RPBE ΔSCF on r²SCAN+rVV10 geometries gives a surface Ti atom (bonded to 8 Si, and to C of the adsorbate; level with the adsorbate-free surface's top heavy atom) beside intact adsorbed pyridine on bare C54-TiSi2(001) (coverage 0.64 per nm²) (remark: its lab check passed, but had no case like this; the thin slab distorts; the surface is metastable, as it has a lower form; its calibration, in a metal, may not carry over) a BE(Ti 2p3/2) relative to the Fermi edge with single-line experimental calibration of 453.86 eV. PBEsol ΔSCF on r²SCAN+rVV10 geometries predicts that a surface Ti atom (bonded to 5 N, and to O of the adsorbate; 0.5 Å above the adsorbate-free surface's top heavy atom; one of 3 alike) beside reacted O3 (split into 3 × O (on Ti)) on clean TiN(100) (0.86 nm⁻² coverage) (remark: its lab check passed, but had no case like this; its calibration, in a metal, may not carry over; other products may be lower) has a BE(Ti 2p3/2) relative to the Fermi edge with single-line experimental calibration of 454.76 eV.